Computed values

LAK on r2SCAN geometries run on InGaZnO4 quenched into the amorphous state at 3 K ps⁻¹, Ga atom (bonded to 4 O; 2.55 Å from the defect) at interstitial H (charge -1; as H on metal; nearest metals In at 1.8 Å, Ga at 1.9 Å, Ga at 2.5 Å, Ga at 2.8 Å and In at 3.8 Å) (remark: such values missed their lab check; a learned potential made the glass; usually not the lowest form at this charge; includes a lasting rearrangement of the glass) finished: ⁷¹Ga quadrupole coupling constant (C_Q) = 27.3 MHz